Within HSE06, a pair made of hafnium on the silicon site and sulfur on the oxygen site in α-quartz silicon(IV) oxide (charge -1, spin 1/2, about C1 symmetry, nucleus: S with 1 Si at 2.06 Å and 1 Hf at 2.42 Å, part of the defect, 2.42 Å from the atom with the most spin) (remark: this charge is never the stable one; the isotropic part lacks core polarization) is found to have an isotropic component of the sulfur-33 hyperfine interaction of 11.2 MHz and an anisotropic ³³S hyperfine parameter b (A∥ = a + 2b) of 13.1 MHz.

C on Si's site next to S on C's site in 4H-SiC [P63mc] (4H polytype, charge +1, spin 1/2, on the hexagonal site of C and the quasi-cubic site of Si, about Cs symmetry, nucleus: S with 3 Si at 2.13 to 2.15 Å, part of the defect, 2.45 Å from the atom with the most spin) was studied in HSE06 (remark: the isotropic part lacks core polarization), where its isotropic component of the sulfur-33 hyperfine interaction equals 45.6 MHz and its anisotropic ³³S hyperfine parameter b (A∥ = a + 2b) equals 1.76 MHz.